Cl on C's site next to interstitial C in 4H-SiC in P63mc (on the hexagonal site of C, net spin 0 μB at charge +1 and 1 μB at charge 0, in a metastable form at charge +1) was studied in DD-r2SCAN (remark: it has rearranged away from the named sites; such values missed their lab check), where its emission bandwidth at 0 K for electron capture by a center of charge +1 equals 0.43 eV and its PL band width W(0 K) for hole capture by the 0 state equals 0.44 eV.
A Ba–F defect pair (Ba(Hf)–F(O)) in monoclinic HfO₂ (3-fold Hf-coordinated O site, mean distance 2.08 Å, total magnetic moment 1 μB for q = -2 and 0 μB for q = -3) was studied in DD-r2SCAN (remark: it has rearranged away from the named sites; one charge is never the lowest (negative U); the host also self-traps holes; such values missed their lab check), where its PL band width W(0 K) for hole capture by the -3 state equals 0.49 eV.